{"compound": "one Rh atom on suspended graphene with a C mono-vacancy under 6% tensile biaxial strain", "system": "at the first-order saddle point of the penetration path", "method": "r2SCAN+rVV10", "vertical distance from the sheet midplane [angstrom]": 0.00, "Bader partial charge of rhodium [e]": 0.37, "minimum Rh–C distance [angstrom]": 1.84, "sheet deformation energy [eV]": 0.27}
{"compound": "C15b AuBe₅", "system": "r²SCAN geometry", "method": "DFT-PBEsol", "average Fermi velocity [×10⁵ m/s]": 8.62}
{"compound": "O atom in an interstitial site of the asymmetric 70° (10 6̄ 4̄ 1)/(8 6̄ 2̄ 9̄) GB in hcp Ru", "system": "MLIP stability rank 130/137 (rank 1 most stable), solute coverage 0.99 atoms/nm²", "method": "r2SCAN + Landauer transport", "remark": "this method missed its lab check on pure metals' clean boundaries", "excess specific resistance relative to the clean boundary [fΩ m²]": 0.019, "specific resistance [fΩ m²]": 0.778, "mean electron reflectance with the (10 6̄ 4̄ 1) grain as the incident side [%]": 52.2, "mean electron reflectance with the (8 6̄ 2̄ 9̄) grain as the incident side [%]": 58.0, "Landauer conductance per unit area [×10¹⁵ S/m²]": 0.7082}
{"compound": "diamond cubic Si", "space_group": "Fd3̄m, cubic", "system": "Irᵢ center, most stable geometry for each charge state", "method": "DD-r2SCAN", "isotropic elastic dipole in charge state -1 with the Fermi level at the VBM (positive for lattice expansion) [eV]": 5.1}
{"compound": "amorphous SiBCN with 8 at.% H (Si₂₈B₂₄N₅₄C₈H₁₀ model)", "system": "reaction B-N + NH3 → B-NH2 + H-N of one molecule with one B-N bond, at one representative 1.44 Å bond, attacked B coordinated to 2 N and 1 C, leaving N coordinated to 2 B and 1 Si at 98° and 129° to that bond", "method": "transition-state theory on r2SCAN+rVV10", "remark": "not checked against measurements; the glass is a bond-switching model; the attacked bond doesn't fully break; no tunnelling or back reaction", "log10 of the pre-exponential factor in s⁻¹ at 25 °C, including the zero-point contribution": 15.1, "log10 of the pre-exponential factor in s⁻¹ at 400 °C, including the zero-point contribution": 14.1, "log10 of the pre-exponential factor in s⁻¹ at 900 °C, including the zero-point contribution": 13.9}
{"compound": "a-InGaZnO₄ (cooling rate 3 K/ps)", "system": "In atom (bonded to 5 O at 2.05 to 2.22 Å), pristine, quenched model 5", "method": "r2SCAN with semicore states", "remark": "such values missed their lab check, which had only other elements; a learned potential made the glass", "QCC C_Q for In-115 [MHz]": 455}
{"compound": "amorphous organosilicate dielectric (SiCOH) averaging 0.67 methyl groups per silicon atom (simulated as Si₂₇C₁₈O₄₅H₅₄)", "system": "reaction Si-O + H2S → Si-SH + H-O of one molecule with one Si-O bond, one scissile bond of 1.63 Å selected for a low-lying transition state, with 4 O around the target Si and 2 Si around the leaving O, whose other bond is at 126° to it", "method": "transition-state theory on r2SCAN+rVV10", "remark": "not checked against measurements; the glass is a bond-switching model; no tunnelling or back reaction", "log10 of the pre-exponential factor in s⁻¹ at 25 °C, including the zero-point contribution": 12.8, "log10 of the rate constant in s⁻¹ from the pre-reaction complex at 400 °C": -1.1, "log10 of the rate in s⁻¹, normalized per bond, at the equilibrium gas loading for 1 bar and 400 °C": -5.6, "log10 of the pre-exponential factor in s⁻¹ at 400 °C, including the zero-point contribution": 12.1, "log10 of the rate constant in s⁻¹ from the pre-reaction complex at 900 °C": 4.3, "log10 of the rate in s⁻¹, normalized per bond, at the equilibrium gas loading for 1 bar and 900 °C": -0.9}
{"compound": "a-SiO₂ (4.1 OH/nm²)", "system": "reaction O-[C4H12NSi]* + HfCp2Cl2 → O-Hf(C5H5)2Cl* + [C4H12NSi]Cl (HfCp2Cl2 = dichlorobis(cyclopentadienyl)hafnium) at a full inhibitor layer of bis(dimethylamino)dimethylsilane (bound by SiMe2(NMe2)2 + H* → SiC4H12N* + C2H7N; 2.1 per nm²), 1.45 nm² surface unit cell, gas-phase pressure of 10 Pa", "method": "transition-state theory on ωB97M-V//r2SCAN+rVV10", "remark": "not checked against measurements; a higher saddle may lie on the way; one patch of a glass that a learned potential made; the slab has a lower form; with estimated vibrations", "log10 of the first-order rate constant for reaction of the adsorbed species, in s⁻¹, at 250 °C": -18.1}
{"compound": "inward transport of atomic nitrogen at the ZrSi₂ (021) facet terminated by silicon", "system": "axes c < a < b, 1.6 N atoms/nm², from its most stable site on the surface to that up to 2.58 Å deep", "method": "RPBE on rescaled rev-vdW-DF2 geometries", "remark": "not checked against measurements", "energy barrier for the entire pathway, neglecting zero-point vibrational energy [eV]": 1.40}
{"compound": "unsupported orthorhombic TiO₂(001) film (α-PbO₂ type, Pbcn, 3 cation layers)", "system": "clean slab, indexed to a 4.5 × 5.5 × 4.9 Å bulk cell", "method": "PBEsol on r2SCAN+rVV10 geometries", "remark": "not checked against measurements", "γ_surf (mean of both faces) [J/m²]": 1.33, "absolute vacuum-level difference between the two surfaces [eV]": 0.00}
{"compound": "protolytic cleavage of a ligand from RhCl(CO)₂ by HN(CH₃)₂ yielding Rh(N(CH₃)₂)(CO)₂ and HCl in the gas phase", "method": "ωB97M-V//ωB97X-D3(BJ)", "remark": "this method missed its lab check on transition metals' reaction enthalpies", "H(products) − H(reactants) at 298 K [kJ mol⁻¹]": 73.8, "ΔG_r at 1 bar and 100 °C [kJ mol⁻¹]": 85.0, "ΔG_r at 1 bar and 200 °C [kJ mol⁻¹]": 88.3, "ΔG_r at 1 bar and 300 °C [kJ mol⁻¹]": 91.4, "ΔG_r at 1 bar and 400 °C [kJ mol⁻¹]": 94.4}
{"compound": "a regular Al-O bond near the interface of amorphous Al2O3 on bixbyite In2O3(001)", "system": "2.0 Å into the amorphous Al2O3 from interface 2, total charge 0, reaction: Al-O + H2 → Al-H + H-O", "method": "RPBE", "remark": "one path at one site in one model; may include a change elsewhere in the stack; an end point may not be fully relaxed; not checked against measurements", "E_TS − E(site⁰) − E(H₂, gas) [eV]": 3.00, "relative energy of the final state (zero: separated neutral site and H₂ gas molecule) [eV]": 2.51}
{"compound": "Ir", "space_group": "Fm3̄m, cubic", "system": "substitutional Se on the Ir site at the maximum of the generalized stacking fault energy (GSFE) curve for 1/6[112̄] slip on the (111) plane", "method": "DFT-r2SCAN", "Bader charge of Se at the site nearest the fault plane [e]": 0.12, "nearest-neighbor distance of Se on the site nearest the fault plane [angstrom]": 2.493, "Q_Bader(Se), far from the fault [e]": 0.14, "d_NN(Se) far from the fault [angstrom]": 2.551, "relaxation volume at a bulk-like site far from the fault plane [Å3]": 3.4}
{"compound": "gaseous GeCl(NH2)", "system": "name: amidochlorogermanium", "method": "binary-encounter-Bethe (BEB) theory on Hartree-Fock orbitals with an ωB97M-V threshold", "remark": "not checked against measurements", "electron-impact total ionization cross section (TICS) at 70 eV [Å²]": 9.13, "electron-impact total ionization cross section (TICS) at 100 eV [Å²]": 8.68, "electron-impact total ionization cross section (TICS) at 200 eV [Å²]": 6.66, "electron-impact total ionization cross section (TICS) at 500 eV [Å²]": 3.80, "electron-impact total ionization cross section (TICS) at 1000 eV [Å²]": 2.27}
{"compound": "B3 AlAs", "system": "V_As, charge state +1", "method": "DFT-r2SCAN", "remark": "a lower structure may have been missed; this charge state may not be the stable one", "distance from the vacancy site to its 4 nearest Al neighbors [angstrom]": 2.39}
{"compound": "clean C(100)-(2×1) surface of diamond, with symmetric dimers, after uptake of 1.0 O atoms/nm²", "system": "reaction H2O(g) → O(surface) + H2(g), 1.01 nm² supercell", "method": "RPBE//r2SCAN+rVV10", "remark": "r2SCAN+rVV10 missed its lab check on metals; r2SCAN+rVV10's magnetism here may be an artefact", "integral reaction energy at this coverage, averaged from zero coverage [eV]": 0.46}
{"compound": "indium- and lanthanum-codoped wurtzite AlN, with 4.17% and 4.17% of cation sites occupied, respectively", "system": "stress-free, Al₄₄In₂La₂N₄₈ SQS supercell, one configuration, monodomain", "method": "DFT-HSE06", "remark": "not checked against measurements", "piezoelectric stress coefficient e33 [C m⁻²]": 1.48, "piezoelectric stress coefficient e31 [C m⁻²]": -0.59, "piezoelectric stress coefficient e15 [C m⁻²]": -0.40, "e31,f [C m⁻²]": -1.05}
{"compound": "CH₃C(O)O* → CH₃CO* + O* on Rh(111)", "method": "harmonic transition-state theory on rev-vdW-DF2", "remark": "this method missed its lab check on barriers", "200 °C forward rate constant, log10(k/s⁻¹)": 0.9, "300 °C forward rate constant, log10(k/s⁻¹)": 2.8, "400 °C forward rate constant, log10(k/s⁻¹)": 4.2, "lg(k_rev/s⁻¹) at 300 °C, site-normalised, unit coverages": 4.6}
{"compound": "Ge-Sn bond breaking by H2O in the water-solvated GeH₂(OH)-SnH₃ cluster model of GeSn", "system": "pure water, 3 explicit water molecules added, direct reaction, no adduct formed", "method": "ωB97M-V/SMD//B3LYP-D4", "remark": "this method missed its lab check", "activation free energy at 25 °C (largest rise from the reactants or any earlier minimum) [kJ mol⁻¹]": 120.2, "decadic logarithm of the Eyring–Polanyi rate per bond in s⁻¹ at 25 °C in neat water": -8.3}
{"compound": "Al₃Nb", "space_group": "I4/mmm, tetragonal", "system": "D0_22 structure, 0.2 at.% excess Nb", "method": "r2SCAN + dilute-defect thermodynamics", "remark": "this method missed its lab check on diffusion in compounds", "Q_eff for basal-plane diffusion via Al vacancies at 300 °C, E_f + E_m [eV]": 2.66, "effective activation energy for diffusion in the basal plane via the Al antisite-vacancy pair at 300 °C (formation + migration) [eV]": 12.76, "effective activation energy of diffusion perpendicular to the c axis at 300 °C, Al interstitial mechanism, formation and migration included [eV]": 5.43}
{"compound": "CH₂NH₂* → CHNH₂* + H* on the Si-terminated CoSi₂(111) surface", "method": "optB88-vdW//rev-vdW-DF2", "remark": "not checked against measurements", "ΔE of reaction with adsorbates at infinite separation [eV]": 0.12}
{"compound": "Ni lattice-matched in-plane to an Al(110) substrate", "method": "DFT-PBEsol", "remark": "the same calculation in r2SCAN+rVV10 missed its lab check on wetting; two layers have merged into one denser, buckled layer; a layer relaxed to another structure in this method; includes a change of the substrate itself; a form with a torn or sheared substrate is lower", "energy to add 3 monolayers together from the unstrained bulk metal, per cell with one atom in each [eV]": -0.35}
{"compound": "otherwise H-covered Si(001)-2×1", "system": "reaction F* + H* → HF(g) (recombinative desorption) at neighbouring atoms of two dimers in one row (Ge-F and Ge-H), 2.36 nm² cell", "method": "r2SCAN+rVV10", "remark": "this method missed its lab check on barriers; a state with two lone dangling bonds may have a lower, spin-polarized form", "activation energy E_a [eV]": 1.87, "activation energy of the reverse reaction starting from the adsorbed products [eV]": 0.13, "maximum uphill energy along the full pathway through desorption, from any state to any later one [eV]": 2.06}
{"compound": "SiGe (space group F-43m) doped with 2.2×10²⁰ cm⁻³ Sn occupying 0.926% of the Ge sublattice", "system": "atomically ordered alloy, neutral dopants on a regular lattice, r2SCAN cell of the dopant-free crystal, SOC off", "method": "LAK on r2SCAN geometries", "remark": "not checked against measurements", "CB velocity ratio (doped/undoped, corrected for zone folding, at the E_F expected for 1 e⁻ per dopant)": 0.99, "unfolded conduction-band spectral weight at the Fermi level expected for one electron per dopant [%]": 99, "Sn-projected weight of the conduction band at the E_F expected for one electron per dopant [%]": 0.6, "CB weight on replaced host atom (undoped, at E_F for n = N_dopant) [%]": 0.5}
{"compound": "bare Co(0001) surface", "system": "reaction CoCp2 → C10H9Co* + H* (by C-H scission; CoCp2 = bis(cyclopentadienyl)cobalt) at a full inhibitor layer of bis(dimethylamino)dimethylsilane (bound by SiMe2(NMe2)2 → SiC6H17N2* + ½ H2; 0.7 per nm²), surface cell area 1.47 nm²", "method": "optB88-vdW//r2SCAN+rVV10", "remark": "not checked against measurements", "reaction energy from the separated reactants to the adsorbed products [eV]": -1.61}
{"compound": "In-Ga-Zn oxide (amorphous, 4:2:3 metal atomic ratio)", "system": "O atom (of a hydroxyl; neighbours Zn at 1.98 Å (which has 4 O), Zn at 2.05 Å (4 O), Zn at 2.06 Å (4 O); H at 0.989 Å; 0.99 Å from the defect) at interstitial H (charge +1; as a hydroxyl; nearest metals Zn at 2.3 Å, Zn at 2.4 Å, Zn at 2.8 Å, In at 2.9 Å and Zn at 2.9 Å)", "method": "LAK with a full core hole on r2SCAN geometries", "remark": "such values missed their lab check; a learned potential made the glass", "change in oxygen K-edge X-ray absorption onset energy from that of the same atom without the defect [eV]": 1.63, "shift of the intensity-weighted mean energy of the O K-edge absorption vs. the same atom with the defect absent [eV]": 0.82}
{"compound": "SiO₂/4H-SiC (polar faces, model 3)", "system": "O atom (bonded to 2 Si at 1.65 to 1.67 Å with an angle of 136°; 1.0 Å into the amorphous SiO2 from the interface at the Si face (0001) of 4H-SiC) in a stack", "method": "r2SCAN ΔSCF on HSE06 geometries", "remark": "atoms' shifts narrowly missed their lab check; one small model of the interface", "O 1s binding energy shift relative to the average inside the amorphous SiO₂ [eV]": -0.74}
{"compound": "unimolecular gas-phase decomposition of Te(SiH₃)Cl to TeCl + SiH₃", "method": "B2GP-PLYP-D3(BJ)//ωB97X-D3(BJ)", "remark": "not checked against measurements", "BDE at 0 K [eV]": 2.52}
{"compound": "an isolated pair of neutral He and Pd atoms", "system": "lowest electronic state found", "method": "scalar-relativistic r2SCAN", "E(HOMO) at a distance of 1.3 Å [eV]": -4.94, "E(HOMO) at a distance of 1.4 Å [eV]": -4.77, "E(HOMO) at a distance of 1.5 Å [eV]": -4.62, "E(HOMO) at a distance of 1.6 Å [eV]": -4.48, "E(HOMO) at a distance of 1.8 Å [eV]": -4.27, "E(HOMO) at a distance of 2 Å [eV]": -4.13}
{"compound": "baddeleyite-type HfO₂", "system": "B_Hf center, charge 0, spin 1/2, about C1 symmetry, nucleus: Hf with 7 O at 2.02 to 2.35 Å, 2.11 Å from the atom with the most spin", "method": "DFT-HSE06", "remark": "the isotropic part lacks core polarization", "hafnium-177 hyperfine interaction tensor eigenvalue closest to zero [MHz]": -31.5, "intermediate-magnitude principal value of the ¹⁷⁷Hf hyperfine tensor [MHz]": -33.8, "principal component of A(¹⁷⁷Hf) with the largest absolute value [MHz]": -35.4}
{"compound": "dissociation of gaseous YO(OH)⁻ into YO⁻ and OH", "method": "ωB97M-V//ωB97X-D3(BJ)", "remark": "not checked against measurements", "fragmentation energy at 0 K [eV]": 4.27}
{"compound": "AlH₃Cl* + WO₂Cl* → WHO₂Cl* + AlH₂Cl* on W(110)", "method": "RPBE//rev-vdW-DF2", "E_a relative to separately adsorbed reactants [eV]": 0.45}